Simulation summary

compound  symmetry  system  theory  theoretical band gap [eV]
AgAs2  P2_1/c  (110) face, d_slab = 11.9 Å  HSE06  0.00
Y2ZrZn3  P-3m1  (10-10) surface, 12.6 Å film  PBEsol  0.00